Crystal & Space group & System & Functional & Remark & Result & experimental value \\
\hline
Ti2MgCaO6 & R3, rhombohedral & H(i) defect & the study of a defect (r2SCAN, against HSE06's band edges, with one trapped carrier's self-interaction removed) & - & defect formation enthalpy at mid-gap E_F under the growth conditions most favourable to the defect 0.45 eV & - \\
HfTi2As & Cmcm & - & DFT (r2SCAN) & - & mass density 8.26 g cm⁻³; energy relative to the most stable decomposition products -17 meV/atom; electronic density of states at the Fermi level N(E_F) 0.70 per eV per atom & - \\
Pb7Ga16SnTe16Se16 & C2 & - & HSEsol & - & computed energy band gap 1.84 eV & - \\
Co2P5O16 & P2/c, monoclinic & - & hybrid DFT (HSE06) & - & net magnetization 0.39 μB/atom & - \\
Zn5Ca2Si & Amm2, orthorhombic & (102) face & DFT (r2SCAN) & - & surface energy per unit area 1.03 J/m² & - \\
Al3Pd2Sm & P6/mmm, hexagonal & V(Pd)^0 defect & r2SCAN with the RPA's correction & - & RPA-corrected E_f(V_Pd) 2.45 eV & - \\
Au8Zn2Sb & R-3c & - & DFT (r2SCAN) & - & ΔE_f -0.05 eV/atom & - \\
Ga6Co5 & Immm, orthorhombic & - & DFT (r2SCAN) & - & shear modulus 79 GPa; Young's modulus of elasticity 202 GPa & - \\
V15ZrP64 & C2, monoclinic & - & DFT (r2SCAN) & - & volume 16.7 Å^3/atom & - \\
OsHf4Sr23O32 & Cmmm, orthorhombic & - & hybrid DFT (HSE06) & - & computed energy band gap 2.82 eV & - \\
AgOCN (silver isocyanate) & P21/m, monoclinic & - & r2SCAN+rVV10 & - & mass density 4.44 g cm⁻³; energy relative to the most stable decomposition products 241 meV/atom; E_coh 4.92 eV/atom & density = 4.09 g/cm³ (cyanate) \\
Sn3CuBa2 & Fmmm, orthorhombic & (010) face & DFT (r2SCAN) & - & work function Φ 1.19 eV & - \\
Mg4VO5 & C2/m & (31-2) surface, on: anion & r2SCAN+U+rVV10 & - & adsorption energy of atomic hydrogen on a surface anion 1.73 eV & - \\
Zn2InGaO5 & P63/mmc & - & the study of doping limits (r2SCAN, against HSE06's band edges) & - & n-type doping limit below the conduction band minimum -0.33 eV & - \\
Au2Ag7 & P-31m, trigonal & - & DFT (r2SCAN) & - & mass density 12.24 g cm⁻³; energy relative to the most stable decomposition products 14 meV/atom; E_coh 3.03 eV/atom; electronic density of states at the Fermi level N(E_F) 0.26 per eV per atom & - \\
CdNa2Se2 & Ibam, orthorhombic & - & hybrid DFT (HSE06) & - & computed smallest valence-to-conduction band separation at the same k-point 2.21 eV; computed band gap with SOC 2.12 eV & - \\
Zn2CdMg2S5 & I-4m2, tetragonal & - & hybrid DFT (HSE06) & - & volume 22.1 Å^3/atom & - \\
Ni6Sn2B & Fm-3m & - & r2SCAN+rVV10 & - & shear modulus 55 GPa; Young's modulus of elasticity 150 GPa & - \\
HgAg2SiTe3Se & Cm, monoclinic & - & hybrid DFT (HSE06) & - & N_v*K* for holes (HSE06) 1.3; m_h* in the lightest direction (HSE06) 0.15 m_e; largest principal hole effective mass (HSE06) 1.07 m_e; min[E_VB1(k) − E_VB2(k)] for the top two valence bands near the VBM (HSE06) 0.20 eV; assured HSE06 complexity factor for holes 1.3; assured DOS mass m_d* for holes from HSE06 0.35 m_e & - \\
GeV2O6 & P-1, triclinic & - & r2SCAN+U & the magnetic order is undecided & net magnetization 0.22 μB/atom & - \\
Ga2Al4O9 & P-3c1 & interstitial Cu & r2SCAN, against HSE06's band edges & - & donor depth below E_c 1.34 eV; depth ΔE of the deepest defect level from the closer of E_c and E_v 2.75 eV & - \\
Fe2Sc3Si3 & Cmcm, orthorhombic & (130) face, non-spin-polarized & DFT (r2SCAN) & - & surface energy per unit area 1.92 J/m² & - \\
YW15Rh48 & Fmm2 & - & DFT-PBEsol & - & net magnetization 0.00 μB/atom & - \\
IrFe3Nb2 & P63/mmc, hexagonal & - & DFT (r2SCAN) & - & volume 14.3 Å^3/atom & - \\
CdErCsTe3 & Cmcm, orthorhombic & - & HSE06+D3 & - & mass density 6.39 g cm⁻³; energy relative to the most stable decomposition products -18 meV/atom & density = 6.016 g/cm³ (orthorhombic, X-ray density) \\
AlCoO3 & P21/m, monoclinic & - & r2SCAN+U+rVV10 & - & volume 9.9 Å^3/atom & - \\
Bi3Hf4Te & Pmmn, orthorhombic & - & DFT (r2SCAN) & - & net magnetization 0.00 μB/atom & - \\
InCd2Sb5 & C2/m, monoclinic & (11-1) face & RPBE & perhaps lowered by a distortion & surface energy per unit area 0.08 J/m² & - \\
HgMg4S5 & Cmc21, orthorhombic & - & a calculation of effective masses (r2SCAN on HSE06's structure, without spin-orbit coupling) & - & splitting between the spin-up and spin-down conduction band minima 0.00 eV; interband spacing to the next-higher band at the electron band edge 0.95 eV; smallest separation ΔE_min to the next band for near-edge hole states 0.00 eV; smallest principal effective mass of holes 1.48 m_e; effective hole mass m_h* along the direction of largest mass 35.13 m_e; energy separation between the VBM and the opposite-spin valence band edge 0.00 eV & - \\
InMoHf2 & Fm-3m, cubic & - & r2SCAN+rVV10 & - & mass density 12.09 g cm⁻³; energy relative to the most stable decomposition products 117 meV/atom; E_coh 5.67 eV/atom; electronic density of states at the Fermi level N(E_F) 0.52 per eV per atom & - \\
CuMgInTe3 & C2221 & - & hybrid DFT (HSE06) & - & ΔE_f -0.62 eV/atom & - \\
BiNaTe2 & R-3m, rhombohedral & - & r2SCAN+rVV10 & - & shear modulus 19 GPa; Young's modulus of elasticity 48 GPa & - \\